Simulation summary

We ran r2SCAN meta-GGA on ThTc2Si2 (I4/mmm) ((001) biaxial strain, ε_∥ = +1.6%, ε_⊥ = 0) and found that its minimum optical phonon frequency ω_min at the Γ point (imaginary modes negative) is 60.59 1/cm.